DFT results

formula & symmetry & case & theory & remark & result \\
\hline
glassy ZrO2 & - & one triplet O2 molecule, min.-energy site, 1 cell, d(center–nearest atom) = 2.09 Å in pristine glass, min. contact d(O···O) = 2.39 Å & PBE0-D3(BJ) on r2SCAN+rVV10 geometries & not checked against measurements; a learned potential made the glass; bonds of the glass change; the search can miss sites where the gas takes an electron or reacts & energy of solution from the gas phase (negative if energetically favourable) 1.07 eV \\
hexagonal TaN (tantalum nitride) & P-6m2 & La replacing Ta, chemical-potential range limited by precipitation of the pure elements or by vacancies forming spontaneously, without other compounds as competing phases & r²SCAN & not checked against measurements; a structure wasn't relaxed in its final electronic state; may not be converged with the cell's size & La impurity formation energy in the Ta-rich limit, referenced to bulk La 4.92 eV; La impurity formation energy in the N-rich limit, referenced to bulk La 2.26 eV \\
AuAl2 & Fm-3m & Ta on Au's site & PBEsol on r2SCAN geometries & not checked against measurements & heat of solution of tantalum (references: bulk Ta and bulk Au) 4.27 eV \\
an extra Be atom in amorphous MoN & - & relaxed from the largest voids, mean over sites & PBEsol on r2SCAN geometries & not checked against measurements; a learned potential made the glass; an estimate, as the glass settled further at some sites & solution energy with respect to elemental bulk Be -0.73 eV \\
cubic RuTi & Pm-3m & Au replacing Ru, chemical-potential range limited by precipitation of the pure elements or by vacancies forming spontaneously, without other compounds as competing phases & r²SCAN & not checked against measurements & Au impurity formation energy in the Ru-rich limit, referenced to bulk Au 1.76 eV; Au impurity formation energy in the Ti-rich limit, referenced to bulk Au 0.06 eV \\
tetragonal CuAl2 (copper dialuminide) & I4/mcm & Sb replacing Cu, chemical-potential range limited by precipitation of the pure elements or by vacancies forming spontaneously, without other compounds as competing phases & RPBE on r2SCAN geometries & not checked against measurements & Sb impurity formation energy in the Cu-rich limit, referenced to bulk Sb 2.09 eV; Sb impurity formation energy in the Al-rich limit, referenced to bulk Sb 1.63 eV \\
hexagonal Ta2AlC & P63/mmc & Be replacing C & RPBE on r2SCAN geometries & not checked against measurements & heat of solution of beryllium (references: bulk Be, diamond-phase carbon) 2.32 eV \\
trigonal Ni2Al3 & P-3m1 & Hf replacing Al, most favorable crystallographically distinct site & RPBE on r2SCAN geometries & not checked against measurements & heat of solution of hafnium (references: bulk Hf and bulk Al) 0.95 eV \\